With r²SCAN molecular dynamics, we obtain for the recoil ejection of ZnCl from the surface of initially bare amorphous InGaZnO4, then with 6.0 HCl per nm² added (kick along the outward normal to the group ZnCl as a whole, which has 1 Zn-O and 2 Zn-Cl bonds to the surface and whose Zn lies 1.76 Å below the highest atom, 1.16 nm² cell at 0 K) (remark: not checked against measurements; may be off, as the trajectory didn't conserve energy well; a learned potential made the glass) an estimated outward kinetic energy of the ejected ZnCl2 after a recoil of 4.814 eV of 0.14 eV.
With HSE06 on r²SCAN geometries, we obtain for heavily nitrogen-doped ZnTe (F-43m, 1.1×10²¹ dopant atoms/cm³ on 6.25% of the tellurium sites) (periodic array of neutral dopants, at the undoped r2SCAN+rVV10 lattice, no spin-orbit coupling) (remark: this method missed its lab check) an energy upshift ΔE of the fundamental absorption edge of -0.144 eV, an optical effective mass of holes m*_opt of 0.565 mₑ and a Drude plasma frequency of 1.65 eV.
With detailed balance with unit sticking on r²SCAN+rVV10//rev-vdW-DF2, we obtain for C2H2 adsorbed on Al-terminated D023-ZrAl3(110) (remark: the same calculation in rev-vdW-DF2 missed its lab check on binding energies) a log10 of the desorption rate constant in s⁻¹ at 200 °C of -12.0, a log10 of the desorption rate constant in s⁻¹ at 300 °C of -6.9 and a log10 of the desorption rate constant in s⁻¹ at 400 °C of -3.3.
With r2SCAN, we obtain for C on the O site paired with Ti on the Hf site in HZO (Pc) (polar orthorhombic phase, Hf and Zr in alternate (001) planes, charge -2, at a 4-fold site of O, C1 symmetry, atom: the defect's C, with 1 Ti, 2 Zr, 1 Hf and 4 O as neighbours) an Einstein wavenumber ν̃_E in the stiffest direction with the remaining atoms held fixed of 807 1/cm, an Einstein wavenumber along the intermediate principal axis (all other atoms fixed) of 639 1/cm and an Einstein-oscillator wavenumber ν̃_E for one atom vibrating along its axis of smallest force constant in an otherwise rigid lattice of 584 1/cm.
Calculations on CH3CH2OH on PF3/Rh(111) at a precoverage of 3.0 PF3/nm² (1.01 nm² cell) with rev-vdW-DF2 yield a nearest-neighbour O_ads–Rh_surf distance of 2.24 Å, a longest intra-adsorbate C-H bond length of 1.11 Å, an adsorbate C–C bond length of 1.51 Å, a C-O bond length of the adsorbed species of 1.47 Å and an O-H bond length of the adsorbed species of 0.98 Å.
Calculations on the reaction In(CH3)3(g) → In(CH3)2* + CH3* (dissociative adsorption) at neighbouring atoms of two dimers in one row (bare Si and bare Si) on otherwise H-saturated Si(001)(2×1) (2.36 nm² cell) with r²SCAN+rVV10 yield a ZPE correction to the reaction energy, separated reactants → product of 0.06 eV.
Calculations on the bilayer with ZrS2 below and ZrSSe above, AbC AcB stacking, ZrSSe layered Se-Zr-S from the bottom (sites lettered from the bottom, anions in capitals, strained to a common lattice) with r²SCAN+rVV10 (remark: not checked against measurements) yield a VBM at Γ relative to the vacuum level above of -6.144 eV, a wavefunction weight on layer 1 from the bottom at the valence band edge Ev of 0.00 %, a wavefunction weight on layer 2 from the bottom at the valence band edge Ev of 100 %, a conduction band minimum at M relative to the top vacuum level of -5.175 eV, a contribution of layer 1 from the bottom to the conduction band minimum of 0.00 % and a contribution of layer 2 from the bottom to the conduction band minimum of 100 %.
Calculations on the etch step (*C)3Si• + NF3(g) → (*C)3SiF + NF2(g) (the dangling bond taking F from NF3) on 4H-SiC(0001) surface with each topmost Si atom terminated by one H atom (0.98 nm² cell) with HSE06-D3(BJ)//r²SCAN+rVV10 (remark: on the hexagonally stacked one of this polytype's two terraces) yield a calculated Eg of the thin slab before reaction, surface states included of 2.21 eV, a pre-reaction highest occupied energy level of the slab with respect to vacuum of -5.63 eV, a vacuum-aligned LUMO level of the starting slab of -3.42 eV, a calculated band gap of the thin slab at the transition state, including surface states of 1.93 eV, a calculated HOMO–LUMO gap of the thin slab after the step (including surface states, any gaseous product removed) of 3.42 eV and a top of the slab's occupied states relative to vacuum at the end of the step, with any evolved gas removed of -6.71 eV.
With r²SCAN on r²SCAN+rVV10 geometries, we obtain for a surface N atom (bonded to 3 Si; 0.4 Å below the adsorbate-free surface's top heavy atom) beside reacted CHF3 (split into CHF (on N) and 2 × F (on Si)) on beta-Si3N4 (0001) (clean surface) (coverage 0.67 per nm²) (remark: the surface is metastable, as it has a lower form; other products may be lower) a ground-state QTAIM charge of N of -2.17 e and a Bader charge of N with the core hole (hole charge included) of -1.67 e.
Calculations on MgZnO2:Al (space group Pmc2₁) with Al substituting 12.5% of Mg, [Al_Mg] = 2.6×10²¹ cm⁻³ (ordered alloy, periodic array of neutral dopants, at the undoped r2SCAN lattice, no spin-orbit coupling) with r2SCAN (remark: not checked against measurements) yield an EF − EC (rigid-band approximation, undoped host at the same electron concentration) of 1.563 eV and a N(EF) of the undoped host with rigid bands filled to the same electron concentration of 3.4e+21 per eV per cm³.
With r2SCAN, we obtain for a vacancy of O in theta-Al2O3 (C2/m) (on the O site with 3 Al neighbours at a mean 1.83 Å, net spin 0 μB at charge +2 and 1 μB at charge +1) (remark: one charge is never the lowest (negative U); one vibration describes it poorly; such barriers missed their lab check, and real ones can be far lower) an electron capture barrier from Marcus theory (initial charge state +2) of 0.04 eV, a height of the crossing point above the initial-state minimum in the configuration coordinate diagram, hole capture at q = +1 of 0.02 eV and a Marcus hole-capture barrier, q = +1 of 0.01 eV.
Calculations on H at an interstitial site in sphalerite zinc telluride (net spin 0 μB at charge +1 and 1 μB at charge 0) with r2SCAN (remark: one charge is never the lowest (negative U); such values missed their lab check) yield a full width at half maximum of the emission band at 0 K for hole capture at charge 0 of 0.21 eV.
Calculations on the recoil ejection of Cu from the surface of (111)-oriented copper with 9.1 × 10¹⁴ oxygen atoms/cm² added to its bare surface (kick along the outward normal to the Cu atom, which has 6 Cu-Cu and 2 Cu-O bonds to the surface and lies 0.75 Å below the highest atom, 0.66 nm² cell at 0 K, one trajectory after a recoil of 7.825 eV) with r²SCAN molecular dynamics (remark: may be off, as the trajectory didn't conserve energy well) yield a magnetization integrated over the atomic spheres of the Cu at 10.52 fs of 0.00 μB, a magnetization integrated over the atomic spheres of the Cu at 22.64 fs of 0.00 μB, a magnetization integrated over the atomic spheres of the Cu at 36.05 fs of 0.00 μB, a magnetization integrated over the atomic spheres of the Cu at 48.67 fs of 0.00 μB, a magnetization integrated over the atomic spheres of the Cu at 66.07 fs of 0.00 μB and a magnetization integrated over the atomic spheres of the Cu at 87.07 fs of 0.11 μB.
Calculations on hydrogen interstitial defect in a-Ga-Zn-O, Ga/Zn = 2/1 (mean over sites) with HSE06 + transition-state theory with r²SCAN prefactors (remark: a learned potential made the glass; not checked against measurements) yield a lg(k/s⁻¹) at 250 °C of the lowest-barrier reaction turning metal-bound H into hydroxyl, q = -1 of -1.2.
With r²SCAN+rVV10, we obtain for initially unpassivated TiN(100) with sulfur adsorbed to an areal density of 1.4 atoms/nm² (0.71 nm² cell) (remark: a rebuilt layer, which a real surface needn't reach) a back bonds broken per computational cell of 1.
Calculations on an interstitial of W within the atomic layer of free-standing single-layer WSi2N4 with HSE06 (remark: the same atoms are lower as another defect; such sites, shapes and spins missed their lab check) yield a net magnetic moment from spin at q = +2 of 0.0 μB, a net magnetic moment from spin at q = +1 of 1 μB, a net magnetic moment from spin at q = 0 of 0.0 μB, a net magnetic moment from spin at q = -1 of 1 μB and a net magnetic moment from spin at q = -2 of 0.0 μB.